Relaxed structures from a DFT study of IrH(PF3)4 adsorbed on Ir(111) precovered with 5.6 NH per nm²

They can include metastable forms and reference structures, such as a clean host or a free molecule. Learned potentials proposed many of the starting structures, and made any amorphous part.

A slab (F12H10Ir151N9P4), relaxed in rev-vdW-DF2 with the first 100 atoms held:
186
Lattice="13.643 0 0 -6.8215 11.8152 0 0 0 32.5" pbc="T T F"
Ir 1.364 0.788 6
Ir 4.093 0.788 6
Ir 6.821 0.788 6
Ir 9.55 0.788 6
Ir 12.279 0.788 6
Ir 0 3.151 6
Ir 2.729 3.151 6
Ir 5.457 3.151 6
Ir 8.186 3.151 6
Ir 10.914 3.151 6
Ir -1.364 5.514 6
Ir 1.364 5.514 6
Ir 4.093 5.514 6
Ir 6.822 5.514 6
Ir 9.55 5.514 6
Ir -2.729 7.877 6
Ir 0 7.877 6
Ir 2.729 7.877 6
Ir 5.457 7.877 6
Ir 8.186 7.877 6
Ir -4.093 10.24 6
Ir -1.364 10.24 6
Ir 1.364 10.24 6
Ir 4.093 10.24 6
Ir 6.822 10.24 6
Ir 0 0 8.228
Ir 2.729 0 8.228
Ir 5.457 0 8.228
Ir 8.186 0 8.228
Ir 10.914 0 8.228
Ir -1.364 2.363 8.228
Ir 1.364 2.363 8.228
Ir 4.093 2.363 8.228
Ir 6.822 2.363 8.228
Ir 9.55 2.363 8.228
Ir -2.729 4.726 8.228
Ir 0 4.726 8.228
Ir 2.729 4.726 8.228
Ir 5.457 4.726 8.228
Ir 8.186 4.726 8.228
Ir -4.093 7.089 8.228
Ir -1.364 7.089 8.228
Ir 1.364 7.089 8.228
Ir 4.093 7.089 8.228
Ir 6.821 7.089 8.228
Ir -5.457 9.452 8.228
Ir -2.729 9.452 8.228
Ir 0 9.452 8.228
Ir 2.729 9.452 8.228
Ir 5.457 9.452 8.228
Ir 0 1.575 10.456
Ir 2.729 1.575 10.456
Ir 5.457 1.575 10.456
Ir 8.186 1.575 10.456
Ir 10.914 1.575 10.456
Ir -1.364 3.938 10.456
Ir 1.364 3.938 10.456
Ir 4.093 3.938 10.456
Ir 6.822 3.938 10.456
Ir 9.55 3.938 10.456
Ir -2.729 6.301 10.456
Ir 0 6.301 10.456
Ir 2.729 6.301 10.456
Ir 5.457 6.301 10.456
Ir 8.186 6.301 10.456
Ir -4.093 8.665 10.456
Ir -1.364 8.665 10.456
Ir 1.364 8.665 10.456
Ir 4.093 8.665 10.456
Ir 6.821 8.665 10.456
Ir -5.457 11.027 10.456
Ir -2.729 11.027 10.456
Ir 0 11.027 10.456
Ir 2.729 11.027 10.456
Ir 5.457 11.027 10.456
Ir 1.364 0.788 12.684
Ir 4.093 0.788 12.684
Ir 6.821 0.788 12.684
Ir 9.55 0.788 12.684
Ir 12.279 0.788 12.684
Ir 0 3.151 12.684
Ir 2.729 3.151 12.684
Ir 5.457 3.151 12.684
Ir 8.186 3.151 12.684
Ir 10.914 3.151 12.684
Ir -1.364 5.514 12.684
Ir 1.364 5.514 12.684
Ir 4.093 5.514 12.684
Ir 6.822 5.514 12.684
Ir 9.55 5.514 12.684
Ir -2.729 7.877 12.684
Ir 0 7.877 12.684
Ir 2.729 7.877 12.684
Ir 5.457 7.877 12.684
Ir 8.186 7.877 12.684
Ir -4.093 10.24 12.684
Ir -1.364 10.24 12.684
Ir 1.364 10.24 12.684
Ir 4.093 10.24 12.684
Ir 6.822 10.24 12.684
Ir 5.453 0 14.847
Ir 0.001 0.008 14.894
Ir 1.363 2.367 14.871
Ir 4.095 2.355 14.93
Ir 6.823 2.36 14.928
Ir 9.548 2.371 14.89
Ir 12.272 2.361 14.921
Ir -0.002 4.718 14.924
Ir 2.729 4.717 14.914
Ir 5.455 4.727 14.857
Ir 8.182 4.736 14.923
Ir 10.911 4.725 14.852
Ir -4.083 7.088 14.896
Ir -1.358 7.075 14.902
Ir 1.364 7.096 14.888
Ir 4.088 7.083 14.922
Ir 6.812 7.095 14.918
Ir 5.456 9.439 14.924
Ir -5.452 9.455 14.884
Ir -2.727 9.454 14.92
Ir 0.001 9.454 14.911
Ir 2.732 9.458 14.879
Ir -4.094 11.811 14.93
Ir 1.368 11.814 14.921
Ir 4.097 11.807 14.916
Ir -0.035 1.603 17.133
Ir 2.709 1.575 17.117
Ir 5.457 1.564 17.126
Ir -1.413 3.909 17.124
Ir 4.14 3.912 17.128
Ir -2.687 6.308 17.146
Ir 2.725 6.293 17.141
Ir 5.422 6.311 17.146
Ir 8.188 6.312 17.117
Ir -1.361 8.615 17.075
Ir 4.085 8.622 17.132
Ir 1.324 8.698 17.148
Ir -0.045 11.004 17.13
Ir 5.5 11.035 17.12
Ir 10.957 1.538 17.159
Ir 8.199 1.606 17.153
Ir 1.365 3.938 17.236
Ir 6.876 3.91 17.156
Ir 9.515 3.973 17.155
Ir 0.005 6.339 17.155
Ir -4.025 8.654 17.176
Ir -5.43 11.027 17.157
Ir -2.784 11 17.162
Ir 2.72 11.022 17.218
Ir 6.778 8.634 17.305
N 9.553 0.841 18.434
N 1.354 2.284 18.432
N 5.497 4.723 18.389
N 10.908 4.728 18.398
N 1.355 5.579 18.438
N 8.268 7.826 18.431
N 2.74 9.374 18.417
N 6.825 10.322 18.439
N -1.393 11.807 18.386
H 5.435 0.026 19.409
H 5.51 4.709 19.413
H 10.903 4.72 19.421
H 2.742 9.349 19.44
H 9.547 0.841 19.458
H 1.359 2.252 19.456
H 1.343 5.596 19.462
H 8.291 7.802 19.455
H 6.817 10.347 19.463
H -1.807 9.3 20.188
F 3.301 0.169 20.711
F 0.644 11.246 20.739
F -1.134 6.266 20.79
F -3.477 6.624 20.834
F -4.911 10.068 20.855
F 1.372 9.035 21.166
P -3.612 10.65 21.541
P -2.181 7.145 21.574
P 0.249 10.033 21.668
Ir -1.849 9.326 21.838
F -4.313 11.247 22.83
F -2.3 6.237 22.865
F 0.987 10.517 22.982
P -1.921 9.351 24.096
F -3.216 8.83 24.817
F -0.857 8.517 24.896
F -1.765 10.717 24.855

A slab (F12H10Ir151N9P4), relaxed in rev-vdW-DF2 with the first 100 atoms held:
186
Lattice="13.643 0 0 -6.8215 11.8152 0 0 0 32.5" pbc="T T F"
Ir 1.364 0.788 6
Ir 4.093 0.788 6
Ir 6.821 0.788 6
Ir 9.55 0.788 6
Ir 12.279 0.788 6
Ir 0 3.151 6
Ir 2.729 3.151 6
Ir 5.457 3.151 6
Ir 8.186 3.151 6
Ir 10.914 3.151 6
Ir -1.364 5.514 6
Ir 1.364 5.514 6
Ir 4.093 5.514 6
Ir 6.822 5.514 6
Ir 9.55 5.514 6
Ir -2.729 7.877 6
Ir 0 7.877 6
Ir 2.729 7.877 6
Ir 5.457 7.877 6
Ir 8.186 7.877 6
Ir -4.093 10.24 6
Ir -1.364 10.24 6
Ir 1.364 10.24 6
Ir 4.093 10.24 6
Ir 6.822 10.24 6
Ir 0 0 8.228
Ir 2.729 0 8.228
Ir 5.457 0 8.228
Ir 8.186 0 8.228
Ir 10.914 0 8.228
Ir -1.364 2.363 8.228
Ir 1.364 2.363 8.228
Ir 4.093 2.363 8.228
Ir 6.822 2.363 8.228
Ir 9.55 2.363 8.228
Ir -2.729 4.726 8.228
Ir 0 4.726 8.228
Ir 2.729 4.726 8.228
Ir 5.457 4.726 8.228
Ir 8.186 4.726 8.228
Ir -4.093 7.089 8.228
Ir -1.364 7.089 8.228
Ir 1.364 7.089 8.228
Ir 4.093 7.089 8.228
Ir 6.821 7.089 8.228
Ir -5.457 9.452 8.228
Ir -2.729 9.452 8.228
Ir 0 9.452 8.228
Ir 2.729 9.452 8.228
Ir 5.457 9.452 8.228
Ir 0 1.575 10.456
Ir 2.729 1.575 10.456
Ir 5.457 1.575 10.456
Ir 8.186 1.575 10.456
Ir 10.914 1.575 10.456
Ir -1.364 3.938 10.456
Ir 1.364 3.938 10.456
Ir 4.093 3.938 10.456
Ir 6.822 3.938 10.456
Ir 9.55 3.938 10.456
Ir -2.729 6.301 10.456
Ir 0 6.301 10.456
Ir 2.729 6.301 10.456
Ir 5.457 6.301 10.456
Ir 8.186 6.301 10.456
Ir -4.093 8.665 10.456
Ir -1.364 8.665 10.456
Ir 1.364 8.665 10.456
Ir 4.093 8.665 10.456
Ir 6.821 8.665 10.456
Ir -5.457 11.027 10.456
Ir -2.729 11.027 10.456
Ir 0 11.027 10.456
Ir 2.729 11.027 10.456
Ir 5.457 11.027 10.456
Ir 1.364 0.788 12.684
Ir 4.093 0.788 12.684
Ir 6.821 0.788 12.684
Ir 9.55 0.788 12.684
Ir 12.279 0.788 12.684
Ir 0 3.151 12.684
Ir 2.729 3.151 12.684
Ir 5.457 3.151 12.684
Ir 8.186 3.151 12.684
Ir 10.914 3.151 12.684
Ir -1.364 5.514 12.684
Ir 1.364 5.514 12.684
Ir 4.093 5.514 12.684
Ir 6.822 5.514 12.684
Ir 9.55 5.514 12.684
Ir -2.729 7.877 12.684
Ir 0 7.877 12.684
Ir 2.729 7.877 12.684
Ir 5.457 7.877 12.684
Ir 8.186 7.877 12.684
Ir -4.093 10.24 12.684
Ir -1.364 10.24 12.684
Ir 1.364 10.24 12.684
Ir 4.093 10.24 12.684
Ir 6.822 10.24 12.684
Ir 13.639 0 14.847
Ir 8.187 0.008 14.894
Ir 1.366 2.36 14.928
Ir 4.091 2.371 14.89
Ir 6.814 2.36 14.921
Ir 9.549 2.367 14.871
Ir 12.281 2.355 14.93
Ir -0.002 4.727 14.857
Ir 2.725 4.736 14.922
Ir 5.454 4.725 14.852
Ir 8.184 4.718 14.924
Ir 10.915 4.717 14.914
Ir -4.093 7.096 14.888
Ir -1.37 7.083 14.922
Ir 1.355 7.095 14.917
Ir 4.103 7.088 14.896
Ir 6.827 7.075 14.902
Ir -0.001 9.439 14.924
Ir -5.456 9.454 14.911
Ir -2.726 9.457 14.879
Ir 2.734 9.455 14.885
Ir 5.459 9.454 14.92
Ir -4.089 11.814 14.921
Ir -1.36 11.807 14.916
Ir 4.092 11.811 14.929
Ir -0.001 1.564 17.126
Ir 8.151 1.603 17.133
Ir 10.895 1.575 17.117
Ir -1.317 3.912 17.128
Ir 6.773 3.909 17.123
Ir -2.733 6.293 17.141
Ir -0.035 6.311 17.146
Ir 2.731 6.311 17.117
Ir 5.499 6.308 17.146
Ir -1.372 8.622 17.132
Ir 6.825 8.615 17.075
Ir -4.133 8.698 17.148
Ir -5.502 11.004 17.129
Ir 0.043 11.035 17.12
Ir 5.5 1.538 17.158
Ir 2.741 1.605 17.153
Ir 1.419 3.91 17.156
Ir 9.551 3.938 17.236
Ir 4.058 3.973 17.154
Ir 8.191 6.339 17.155
Ir 4.161 8.654 17.176
Ir -2.737 11.022 17.218
Ir 2.756 11.027 17.157
Ir 5.402 11 17.162
Ir 1.321 8.634 17.305
N 4.096 0.841 18.434
N 9.539 2.284 18.432
N 0.04 4.723 18.389
N 5.45 4.727 18.397
N 9.541 5.579 18.438
N 2.811 7.825 18.431
N -2.717 9.374 18.416
N 1.368 10.322 18.439
N 6.793 11.806 18.387
H 13.621 0.025 19.41
H 0.052 4.709 19.412
H 5.446 4.718 19.42
H -2.714 9.349 19.439
H 4.09 0.841 19.458
H 9.545 2.252 19.456
H 9.529 5.596 19.462
H 2.833 7.802 19.454
H 1.359 10.347 19.463
H 6.365 9.262 20.188
F 11.487 0.144 20.712
F -4.807 11.191 20.732
F 7.022 6.223 20.808
F 4.682 6.599 20.842
F 3.268 10.048 20.858
F -4.106 8.967 21.14
P 4.571 10.625 21.543
P 5.979 7.114 21.584
P -5.211 9.977 21.656
Ir 6.327 9.292 21.838
F 3.874 11.225 22.832
F 5.849 6.212 22.878
F -4.458 10.444 22.968
P 6.265 9.328 24.097
F 4.967 8.828 24.826
F 6.441 10.695 24.848
F 7.322 8.485 24.896

A slab (F12H10Ir151N9P4), relaxed in rev-vdW-DF2 with the first 100 atoms held:
186
Lattice="13.643 0 0 -6.8215 11.8152 0 0 0 32.5" pbc="T T F"
Ir 1.364 0.788 6
Ir 4.093 0.788 6
Ir 6.821 0.788 6
Ir 9.55 0.788 6
Ir 12.279 0.788 6
Ir 0 3.151 6
Ir 2.729 3.151 6
Ir 5.457 3.151 6
Ir 8.186 3.151 6
Ir 10.914 3.151 6
Ir -1.364 5.514 6
Ir 1.364 5.514 6
Ir 4.093 5.514 6
Ir 6.822 5.514 6
Ir 9.55 5.514 6
Ir -2.729 7.877 6
Ir 0 7.877 6
Ir 2.729 7.877 6
Ir 5.457 7.877 6
Ir 8.186 7.877 6
Ir -4.093 10.24 6
Ir -1.364 10.24 6
Ir 1.364 10.24 6
Ir 4.093 10.24 6
Ir 6.822 10.24 6
Ir 0 0 8.228
Ir 2.729 0 8.228
Ir 5.457 0 8.228
Ir 8.186 0 8.228
Ir 10.914 0 8.228
Ir -1.364 2.363 8.228
Ir 1.364 2.363 8.228
Ir 4.093 2.363 8.228
Ir 6.822 2.363 8.228
Ir 9.55 2.363 8.228
Ir -2.729 4.726 8.228
Ir 0 4.726 8.228
Ir 2.729 4.726 8.228
Ir 5.457 4.726 8.228
Ir 8.186 4.726 8.228
Ir -4.093 7.089 8.228
Ir -1.364 7.089 8.228
Ir 1.364 7.089 8.228
Ir 4.093 7.089 8.228
Ir 6.821 7.089 8.228
Ir -5.457 9.452 8.228
Ir -2.729 9.452 8.228
Ir 0 9.452 8.228
Ir 2.729 9.452 8.228
Ir 5.457 9.452 8.228
Ir 0 1.575 10.456
Ir 2.729 1.575 10.456
Ir 5.457 1.575 10.456
Ir 8.186 1.575 10.456
Ir 10.914 1.575 10.456
Ir -1.364 3.938 10.456
Ir 1.364 3.938 10.456
Ir 4.093 3.938 10.456
Ir 6.822 3.938 10.456
Ir 9.55 3.938 10.456
Ir -2.729 6.301 10.456
Ir 0 6.301 10.456
Ir 2.729 6.301 10.456
Ir 5.457 6.301 10.456
Ir 8.186 6.301 10.456
Ir -4.093 8.665 10.456
Ir -1.364 8.665 10.456
Ir 1.364 8.665 10.456
Ir 4.093 8.665 10.456
Ir 6.821 8.665 10.456
Ir -5.457 11.027 10.456
Ir -2.729 11.027 10.456
Ir 0 11.027 10.456
Ir 2.729 11.027 10.456
Ir 5.457 11.027 10.456
Ir 1.364 0.788 12.684
Ir 4.093 0.788 12.684
Ir 6.821 0.788 12.684
Ir 9.55 0.788 12.684
Ir 12.279 0.788 12.684
Ir 0 3.151 12.684
Ir 2.729 3.151 12.684
Ir 5.457 3.151 12.684
Ir 8.186 3.151 12.684
Ir 10.914 3.151 12.684
Ir -1.364 5.514 12.684
Ir 1.364 5.514 12.684
Ir 4.093 5.514 12.684
Ir 6.822 5.514 12.684
Ir 9.55 5.514 12.684
Ir -2.729 7.877 12.684
Ir 0 7.877 12.684
Ir 2.729 7.877 12.684
Ir 5.457 7.877 12.684
Ir 8.186 7.877 12.684
Ir -4.093 10.24 12.684
Ir -1.364 10.24 12.684
Ir 1.364 10.24 12.684
Ir 4.093 10.24 12.684
Ir 6.822 10.24 12.684
Ir 13.639 0 14.848
Ir 2.733 -0.001 14.922
Ir 8.186 0.008 14.894
Ir 1.365 2.361 14.931
Ir 4.091 2.372 14.891
Ir 6.814 2.362 14.921
Ir 9.548 2.367 14.872
Ir 12.282 2.355 14.932
Ir -0.002 4.727 14.856
Ir 2.725 4.734 14.925
Ir 5.454 4.725 14.852
Ir 8.183 4.718 14.924
Ir 10.916 4.716 14.912
Ir -4.092 7.096 14.888
Ir -1.368 7.084 14.924
Ir 1.355 7.095 14.917
Ir 4.102 7.088 14.895
Ir 6.829 7.074 14.901
Ir -0.002 9.439 14.925
Ir -5.454 9.455 14.91
Ir -2.726 9.458 14.878
Ir 2.733 9.455 14.883
Ir 5.459 9.455 14.916
Ir -1.36 11.807 14.918
Ir 4.091 11.812 14.929
Ir -0.002 1.559 17.129
Ir 8.148 1.602 17.131
Ir 10.895 1.574 17.119
Ir -1.318 3.913 17.125
Ir 6.769 3.911 17.127
Ir -2.732 6.292 17.138
Ir -0.036 6.312 17.144
Ir 2.73 6.311 17.115
Ir 5.499 6.309 17.146
Ir -1.377 8.626 17.134
Ir 6.824 8.614 17.065
Ir -4.133 8.697 17.145
Ir -5.502 11.002 17.132
Ir 0.043 11.035 17.123
Ir 5.498 1.539 17.159
Ir 2.74 1.607 17.154
Ir 1.415 3.912 17.16
Ir 9.55 3.939 17.232
Ir 4.059 3.976 17.159
Ir 8.191 6.338 17.158
Ir 4.162 8.655 17.168
Ir -2.738 11.02 17.223
Ir 2.756 11.027 17.159
Ir 5.401 10.999 17.159
Ir 1.32 8.635 17.301
N 4.095 0.843 18.435
N 9.533 2.285 18.426
N 0.031 4.727 18.392
N 5.45 4.737 18.408
N 9.545 5.576 18.437
N 2.814 7.829 18.424
N -2.726 9.372 18.426
N 1.371 10.317 18.444
N 6.79 11.796 18.391
H 0.008 4.733 19.42
H 5.459 4.753 19.432
H 2.836 7.809 19.447
H 6.783 11.8 19.414
H 4.097 0.848 19.46
H 9.534 2.262 19.45
H 9.55 5.586 19.462
H -2.734 9.347 19.451
H 1.362 10.335 19.468
F 2.777 5.439 20.701
F -1.52 7.219 20.716
F -0.452 2.013 20.791
F 2.28 3.1 20.799
F 11.22 3.384 20.831
F 0.829 7.698 20.857
P 2.071 4.402 21.641
P -1.122 3.118 21.683
P -0.291 6.932 21.656
Ir 0.015 4.872 22.454
F 11.846 2.17 22.749
F 3.247 4.198 22.665
F -0.607 8.057 22.719
H -1.481 5.206 23.035
P 0.461 4.8 24.637
F 1.9 4.47 25.183
F -0.36 3.791 25.526
F 0.18 6.091 25.497

A slab (F12H10Ir151N9P4), relaxed in rev-vdW-DF2 with the first 100 atoms held:
186
Lattice="13.643 0 0 -6.8215 11.8152 0 0 0 32.5" pbc="T T F"
Ir 1.364 0.788 6
Ir 4.093 0.788 6
Ir 6.821 0.788 6
Ir 9.55 0.788 6
Ir 12.279 0.788 6
Ir 0 3.151 6
Ir 2.729 3.151 6
Ir 5.457 3.151 6
Ir 8.186 3.151 6
Ir 10.914 3.151 6
Ir -1.364 5.514 6
Ir 1.364 5.514 6
Ir 4.093 5.514 6
Ir 6.822 5.514 6
Ir 9.55 5.514 6
Ir -2.729 7.877 6
Ir 0 7.877 6
Ir 2.729 7.877 6
Ir 5.457 7.877 6
Ir 8.186 7.877 6
Ir -4.093 10.24 6
Ir -1.364 10.24 6
Ir 1.364 10.24 6
Ir 4.093 10.24 6
Ir 6.822 10.24 6
Ir 0 0 8.228
Ir 2.729 0 8.228
Ir 5.457 0 8.228
Ir 8.186 0 8.228
Ir 10.914 0 8.228
Ir -1.364 2.363 8.228
Ir 1.364 2.363 8.228
Ir 4.093 2.363 8.228
Ir 6.822 2.363 8.228
Ir 9.55 2.363 8.228
Ir -2.729 4.726 8.228
Ir 0 4.726 8.228
Ir 2.729 4.726 8.228
Ir 5.457 4.726 8.228
Ir 8.186 4.726 8.228
Ir -4.093 7.089 8.228
Ir -1.364 7.089 8.228
Ir 1.364 7.089 8.228
Ir 4.093 7.089 8.228
Ir 6.821 7.089 8.228
Ir -5.457 9.452 8.228
Ir -2.729 9.452 8.228
Ir 0 9.452 8.228
Ir 2.729 9.452 8.228
Ir 5.457 9.452 8.228
Ir 0 1.575 10.456
Ir 2.729 1.575 10.456
Ir 5.457 1.575 10.456
Ir 8.186 1.575 10.456
Ir 10.914 1.575 10.456
Ir -1.364 3.938 10.456
Ir 1.364 3.938 10.456
Ir 4.093 3.938 10.456
Ir 6.822 3.938 10.456
Ir 9.55 3.938 10.456
Ir -2.729 6.301 10.456
Ir 0 6.301 10.456
Ir 2.729 6.301 10.456
Ir 5.457 6.301 10.456
Ir 8.186 6.301 10.456
Ir -4.093 8.665 10.456
Ir -1.364 8.665 10.456
Ir 1.364 8.665 10.456
Ir 4.093 8.665 10.456
Ir 6.821 8.665 10.456
Ir -5.457 11.027 10.456
Ir -2.729 11.027 10.456
Ir 0 11.027 10.456
Ir 2.729 11.027 10.456
Ir 5.457 11.027 10.456
Ir 1.364 0.788 12.684
Ir 4.093 0.788 12.684
Ir 6.821 0.788 12.684
Ir 9.55 0.788 12.684
Ir 12.279 0.788 12.684
Ir 0 3.151 12.684
Ir 2.729 3.151 12.684
Ir 5.457 3.151 12.684
Ir 8.186 3.151 12.684
Ir 10.914 3.151 12.684
Ir -1.364 5.514 12.684
Ir 1.364 5.514 12.684
Ir 4.093 5.514 12.684
Ir 6.822 5.514 12.684
Ir 9.55 5.514 12.684
Ir -2.729 7.877 12.684
Ir 0 7.877 12.684
Ir 2.729 7.877 12.684
Ir 5.457 7.877 12.684
Ir 8.186 7.877 12.684
Ir -4.093 10.24 12.684
Ir -1.364 10.24 12.684
Ir 1.364 10.24 12.684
Ir 4.093 10.24 12.684
Ir 6.822 10.24 12.684
Ir 13.639 0 14.848
Ir 2.732 -0.001 14.92
Ir 8.187 0.007 14.893
Ir -1.36 2.356 14.933
Ir 1.365 2.36 14.929
Ir 4.091 2.372 14.891
Ir 6.814 2.361 14.92
Ir 9.549 2.365 14.87
Ir -0.002 4.727 14.857
Ir 2.725 4.736 14.924
Ir 5.454 4.725 14.852
Ir 8.184 4.718 14.921
Ir 10.916 4.717 14.916
Ir -4.092 7.096 14.889
Ir -1.372 7.082 14.927
Ir 1.354 7.095 14.918
Ir 4.102 7.088 14.895
Ir 6.826 7.076 14.898
Ir -0.002 9.438 14.926
Ir -5.454 9.454 14.912
Ir -2.725 9.457 14.878
Ir 2.734 9.455 14.883
Ir 5.459 9.455 14.918
Ir -1.359 11.807 14.916
Ir 4.092 11.812 14.928
Ir -0.001 1.559 17.132
Ir 8.149 1.601 17.13
Ir 10.898 1.574 17.119
Ir -1.315 3.913 17.132
Ir 6.772 3.911 17.124
Ir -0.035 6.313 17.148
Ir 2.731 6.311 17.117
Ir 5.499 6.31 17.146
Ir 8.188 6.339 17.145
Ir -1.373 8.623 17.137
Ir 6.825 8.614 17.065
Ir -4.132 8.698 17.148
Ir -5.502 11.003 17.132
Ir 0.045 11.035 17.121
Ir 5.501 1.539 17.157
Ir 2.742 1.607 17.153
Ir 1.422 3.909 17.155
Ir 9.552 3.932 17.223
Ir 4.062 3.976 17.159
Ir -2.728 6.295 17.167
Ir 4.162 8.655 17.17
Ir -2.736 11.025 17.211
Ir 2.759 11.027 17.158
Ir 5.404 11 17.16
Ir 1.323 8.636 17.302
N 4.098 0.841 18.433
N 9.535 2.283 18.425
N 0.048 4.724 18.385
N 5.454 4.737 18.406
N 9.52 5.562 18.427
N 2.813 7.828 18.428
N -2.72 9.386 18.418
N 1.374 10.322 18.441
N 6.791 11.797 18.395
H 9.534 2.261 19.448
H 0.075 4.704 19.408
H 5.459 4.746 19.43
H 9.463 5.546 19.449
H -2.719 9.407 19.442
H 6.787 11.799 19.42
H 4.101 0.84 19.457
H 2.83 7.806 19.452
H 1.355 10.349 19.465
H -2.424 6.758 20.305
F 0.641 7.208 20.791
F 8.118 7.152 20.848
F -0.495 9.291 20.798
F -4.493 9.284 21.007
F 10.081 3.852 21.143
F -1.196 3.878 21.156
P -0.514 7.924 21.587
P -4.4 7.862 21.684
P -2.387 4.633 21.865
Ir -2.427 6.851 21.954
F 0.337 8.392 22.836
F 8.4 8.191 22.98
F 11.256 3.813 23.216
P -2.391 7.023 24.205
F -2.424 8.45 24.859
F -3.54 6.356 25.04
F -1.161 6.436 24.986

A slab (F12H10Ir151N9P4), relaxed in rev-vdW-DF2 with the first 100 atoms held:
186
Lattice="13.643 0 0 -6.8215 11.8152 0 0 0 32.5" pbc="T T F"
Ir 1.364 0.788 6
Ir 4.093 0.788 6
Ir 6.822 0.788 6
Ir 9.55 0.788 6
Ir 12.279 0.788 6
Ir 0 3.151 6
Ir 2.729 3.151 6
Ir 5.457 3.151 6
Ir 8.186 3.151 6
Ir 10.914 3.151 6
Ir -1.364 5.514 6
Ir 1.364 5.514 6
Ir 4.093 5.514 6
Ir 6.822 5.514 6
Ir 9.55 5.514 6
Ir -2.729 7.877 6
Ir 0 7.877 6
Ir 2.729 7.877 6
Ir 5.457 7.877 6
Ir 8.186 7.877 6
Ir -4.093 10.24 6
Ir -1.364 10.24 6
Ir 1.364 10.24 6
Ir 4.093 10.24 6
Ir 6.822 10.24 6
Ir 0 0 8.228
Ir 2.729 0 8.228
Ir 5.457 0 8.228
Ir 8.186 0 8.228
Ir 10.914 0 8.228
Ir -1.364 2.363 8.228
Ir 1.364 2.363 8.228
Ir 4.093 2.363 8.228
Ir 6.822 2.363 8.228
Ir 9.55 2.363 8.228
Ir -2.729 4.726 8.228
Ir 0 4.726 8.228
Ir 2.729 4.726 8.228
Ir 5.457 4.726 8.228
Ir 8.186 4.726 8.228
Ir -4.093 7.089 8.228
Ir -1.364 7.089 8.228
Ir 1.364 7.089 8.228
Ir 4.093 7.089 8.228
Ir 6.822 7.089 8.228
Ir -5.457 9.452 8.228
Ir -2.729 9.452 8.228
Ir 0 9.452 8.228
Ir 2.729 9.452 8.228
Ir 5.457 9.452 8.228
Ir 0 1.575 10.456
Ir 2.729 1.575 10.456
Ir 5.457 1.575 10.456
Ir 8.186 1.575 10.456
Ir 10.914 1.575 10.456
Ir -1.364 3.938 10.456
Ir 1.364 3.938 10.456
Ir 4.093 3.938 10.456
Ir 6.822 3.938 10.456
Ir 9.55 3.938 10.456
Ir -2.729 6.301 10.456
Ir 0 6.301 10.456
Ir 2.729 6.301 10.456
Ir 5.457 6.301 10.456
Ir 8.186 6.301 10.456
Ir -4.093 8.664 10.456
Ir -1.364 8.664 10.456
Ir 1.364 8.664 10.456
Ir 4.093 8.664 10.456
Ir 6.822 8.664 10.456
Ir -5.457 11.028 10.456
Ir -2.729 11.028 10.456
Ir 0 11.028 10.456
Ir 2.729 11.028 10.456
Ir 5.457 11.028 10.456
Ir 1.364 0.788 12.684
Ir 4.093 0.788 12.684
Ir 6.822 0.788 12.684
Ir 9.55 0.788 12.684
Ir 12.279 0.788 12.684
Ir 0 3.151 12.684
Ir 2.729 3.151 12.684
Ir 5.457 3.151 12.684
Ir 8.186 3.151 12.684
Ir 10.914 3.151 12.684
Ir -1.364 5.514 12.684
Ir 1.364 5.514 12.684
Ir 4.093 5.514 12.684
Ir 6.822 5.514 12.684
Ir 9.55 5.514 12.684
Ir -2.729 7.877 12.684
Ir 0 7.877 12.684
Ir 2.729 7.877 12.684
Ir 5.457 7.877 12.684
Ir 8.186 7.877 12.684
Ir -4.093 10.24 12.684
Ir -1.364 10.24 12.684
Ir 1.364 10.24 12.684
Ir 4.093 10.24 12.684
Ir 6.822 10.24 12.684
Ir 13.639 0 14.848
Ir 2.733 -0.001 14.92
Ir 8.187 0.008 14.893
Ir -1.36 2.356 14.934
Ir 1.365 2.36 14.929
Ir 4.091 2.372 14.891
Ir 6.814 2.362 14.92
Ir 9.549 2.365 14.87
Ir -0.002 4.727 14.858
Ir 2.725 4.736 14.924
Ir 5.454 4.725 14.852
Ir 8.184 4.718 14.921
Ir 10.916 4.717 14.916
Ir -4.092 7.096 14.89
Ir -1.372 7.082 14.927
Ir 1.355 7.095 14.918
Ir 4.102 7.088 14.895
Ir 6.827 7.076 14.899
Ir -0.002 9.438 14.927
Ir -5.454 9.454 14.912
Ir -2.725 9.457 14.878
Ir 2.734 9.455 14.883
Ir 5.459 9.455 14.918
Ir -1.359 11.807 14.916
Ir 4.092 11.813 14.928
Ir -0.001 1.559 17.132
Ir 8.149 1.601 17.13
Ir 10.898 1.574 17.12
Ir -1.315 3.913 17.133
Ir 6.772 3.911 17.124
Ir -0.034 6.314 17.148
Ir 2.732 6.312 17.117
Ir 5.5 6.31 17.146
Ir 8.188 6.339 17.146
Ir -1.373 8.623 17.138
Ir 6.826 8.614 17.065
Ir -4.131 8.698 17.149
Ir -5.501 11.003 17.133
Ir 0.045 11.035 17.121
Ir 5.501 1.539 17.157
Ir 2.742 1.607 17.153
Ir 1.423 3.909 17.155
Ir 9.552 3.932 17.223
Ir 4.062 3.977 17.159
Ir -2.728 6.295 17.167
Ir 4.162 8.655 17.17
Ir -2.736 11.025 17.211
Ir 2.759 11.027 17.158
Ir 5.404 11 17.16
Ir 1.323 8.636 17.302
N 4.098 0.841 18.433
N 9.535 2.283 18.425
N 0.049 4.724 18.385
N 5.455 4.737 18.406
N 9.52 5.562 18.428
N 2.813 7.829 18.428
N -2.72 9.386 18.418
N 1.375 10.322 18.441
N 6.792 11.797 18.395
H 9.534 2.26 19.448
H 0.077 4.703 19.408
H 5.459 4.746 19.43
H 9.465 5.546 19.449
H -2.718 9.408 19.442
H 6.787 11.799 19.42
H 4.101 0.84 19.457
H 2.831 7.805 19.452
H 1.356 10.349 19.465
H -2.395 6.731 20.312
F 0.677 7.183 20.792
F -0.47 9.26 20.792
F 8.153 7.138 20.869
F -4.448 9.263 21.032
F -1.172 3.843 21.15
F 10.105 3.83 21.14
P -0.48 7.896 21.587
P -4.359 7.839 21.705
P -2.358 4.601 21.864
Ir -2.39 6.819 21.962
F 0.372 8.374 22.831
F 8.446 8.168 23.004
F 11.283 3.776 23.212
P -2.337 6.982 24.213
F -2.362 8.407 24.871
F -1.104 6.39 24.983
F -3.482 6.315 25.054
